Computed values

formula & space group & system & method & remark & result \\
\hline
rhombohedral MgZr₂C & R3̄m & using the MgTi₂C cell parameters & r2SCAN meta-GGA & - & electronic density of states near the Fermi level (within about 0.2 eV) 0.310 states/eV per atom; mean magnitude of the group velocity on the Fermi surface 4.061 10⁵ m/s; Drude plasma energy ħω_p averaged over directions 3.324 eV; bare c-axis plasma frequency ω_p,c 2.552 eV; direction-averaged ρλ 22.05 10⁻¹⁶ Ω m²; basal-plane ρλ 18.93 10⁻¹⁶ Ω m² \\
Cs2RbMg3H9 & R-3m & -2% uniaxial strain along [11-20] & r2SCAN meta-GGA & without LO-TO splitting & top zone-centre optical mode 1278 cm^-1 \\